Calculated properties

crystal	case	theory	remark	reaction threshold energy from thermochemistry at 0 K [eV]
electron-induced breakup of a free CF3CN molecule into structurally rearranged CF3C⁺, a neutral nitrogen atom and 2 outgoing electrons	parent molecule: trifluoroacetonitrile	CCSD(T)//ωB97X-D3(BJ)	-	17.66
gas-phase dissociative electron attachment e⁻ + MoO2(Me-amd)2 → MoO2(Me-amd)⁻ + Me-amd	Me-amd: N,N'-dimethylacetamidinato	r²SCAN-D4//ωB97X-D3(BJ)	not checked against measurements	1.86
gas-phase dissociative ionization e⁻ + MoCl4(OiPr) → MoCl3(OiPr) + Cl⁺ + 2 e⁻	-	r²SCAN-D4//ωB97X-D3(BJ)	not checked against measurements	15.66
gas-phase dissociative ionization e⁻ + CuCp(CNMe) → Cu(CNMe)⁺ + Cp + 2 e⁻	CNMe: methyl isocyanide	ωB97M-V//ωB97X-D3(BJ)	not checked against measurements	9.07
gas-phase dissociative electron attachment e⁻ + Hf(OMe)4(NCMe) → Hf(OMe)3(NCMe)⁻ + OCH3	NCMe: acetonitrile	PBE0-D3(BJ)//ωB97X-D3(BJ)	not checked against measurements	3.46
gas-phase dissociative ionization e⁻ + InMe(dmp) → InMe + dmp⁺ (rearranged) + 2 e⁻	dmp: 3-dimethylaminopropyl	ωB97M-V//ωB97X-D3(BJ)	not checked against measurements	6.48
IrBr⁺ + Cl + 2e⁻ channel in electron ionization of gaseous IrClBr	-	CCSD(T)//ωB97X-D3(BJ)	not checked against measurements	12.72
dissociative electron capture by gaseous SnH3(SH) to give SnH2(SH) + H⁻	-	B2GP-PLYP-D3(BJ)//ωB97X-D3(BJ)	not checked against measurements	2.51
CrOBr⁺ + O + 2e⁻ channel in electron ionization of gaseous CrO2Br	-	r²SCAN-D4//ωB97X-D3(BJ)	not checked against measurements; a ground state's spin is unsure	14.14
electron-impact fragmentation of WF2Cl2 gas into the cation WF2Cl⁺ and the atomic anion Cl⁻	-	B2GP-PLYP-D3(BJ)//ωB97X-D3(BJ)	not checked against measurements; a ground state's spin is unsure	8.58
gas-phase dissociative ionization e⁻ + HNiPr2 → NHiPr + iPr⁺ + 2 e⁻	parent molecule: diisopropylamine	CCSD(T)//ωB97X-D3(BJ)	-	10.88
the gas-phase dissociative ionization e⁻ + Sn(nBu)Cl3 → SnCl3 + nBu⁺ (rearranged) + 2 e⁻	-	PBE0-D3(BJ)//ωB97X-D3(BJ)	not checked against measurements	9.77
the gas-phase dissociative ionization e⁻ + IrCp(PF3) → IrCp + PF3⁺ + 2 e⁻	-	r²SCAN-D4//ωB97X-D3(BJ)	not checked against measurements; a ground state's spin is unsure	14.10
dissociative electron capture by gaseous BiBr3 to give BiBr2 + Br⁻	-	CCSD(T)//ωB97X-D3(BJ)	not checked against measurements	-0.78
the gas-phase dissociative electron attachment e⁻ + HNEt2 → NEt2⁻ + H	parent molecule: diethylamine	ωB97M-V//ωB97X-D3(BJ)	not checked against measurements	3.27
the gas-phase dissociative ionization e⁻ + InCl2(OSiH3) → InCl2 + SiH3O⁺ (rearranged) + 2 e⁻	-	CCSD(T)//ωB97X-D3(BJ)	not checked against measurements	9.95